DFT results

r²SCAN+rVV10 gives the reaction La-O + HF → La-F + H-O of one molecule with one La-O bond in La₂O₃ with an amorphous structure (at one 2.39 Å bond picked as typical, with the attacked La bonded to 6 O, and the leaving O to 4 La at angles of 91°, 99° and 159° to the bond, before the molecule comes) (remark: a learned potential made the glass) a q_Bader(attacked La) of 2.07 e and a Bader charge on the leaving O atom of -1.39 e.
r²SCAN+rVV10 predicts that the reaction La-O + HF → La-F + H-O of one molecule with one La-O bond in amorphous La2Si2O7 (at one 2.38 Å bond picked for a low transition state, with the attacked La bonded to 6 O, and the leaving O to 1 Si and 2 La at angles of 105° and 138° to the bond, before the molecule comes) (remark: a learned potential made the glass) has a q_Bader(attacked La) of 2.20 e and a Bader charge on the leaving O atom of -1.55 e.
r²SCAN+rVV10 gives the reaction La-O + HF → La-F + H-O of one molecule with one La-O bond in LaAlO₃ with an amorphous structure (at one 2.5 Å bond picked as typical, with the attacked La bonded to 6 O, and the leaving O to 1 Al and 3 La at angles of 94°, 98° and 141° to the bond, in the product) (remark: a learned potential made the glass; other bonds change too; the molecule falls apart with no barrier) a q_Bader(attacked La) of 2.18 e, a Bader charge on the leaving O atom of -1.48 e, a Bader effective charge of the F atom originating from the molecule of -0.82 e and a transferred-H Bader charge of 0.64 e.